First-principles data

trigonal GeSi₁₁ (P3m1), neutral vacancy on the Si sublattice (site 10 of 11), 36-atom cell, Si-rich
functional: r²SCAN
remark: doubtful: it includes the strain energy of another functional's geometry
formation enthalpy: 4.07 eV

monoclinic Al₃AsSb₂ (Cm), neutral vacancy on the Sb sublattice, under -1% of biaxial strain in the (001) plane, 30-atom cell, from the pure elements
functional: PBE
remark: doubtful
formation enthalpy: 3.13 eV

trigonal ordered Ga₀.₅Al₀.₅N (P3m1)
functional: r²SCAN
remark: doubtful: it includes the strain energy of another functional's geometry
enthalpy of formation: -1.10 eV atom⁻¹

cubic In₂Pt (Fm3̄m), neutral vacancy on the Pt sublattice, 24-atom cell
functional: PBEsol
density of states N(E) averaged over approximately E_F ± 0.4 eV: 0.437 states/eV per atom

Na4BrCl3 (Pm-3m), Te substituting for Cl, 1 in 12
functional: SCAN
net spin magnetic moment per cell: 1 Bohr magnetons
max. atomic spin moment m_s: 0.452 Bohr magnetons

SbOBr3 (C2/m), neutral Br vacancy (site 2 of 3), 30-atom cell
functional: rVV10
density of states N(E) averaged over approximately E_F ± 0.4 eV: 0.602 states/eV per atom

monoclinic NbO₅Ta (Pm), N atom occupying an O lattice site (next to 2 Ta), 1 in 20
functional: r²SCAN
a-axis length: 3.841 Å
unit cell dimension b: 3.856 Å
lattice constant c: 6.858 Å
average distance from the dopant site to its 2 nearest neighbors: 1.988 Å
lattice volume change on a per-atom basis: 0.128 %

tetragonal CMoN₂Nb₃ (I4mm), neutral vacancy on the Nb sublattice (5-fold site), 35-atom cell, from the pure elements
functional: PBEsol
formation enthalpy: 2.91 eV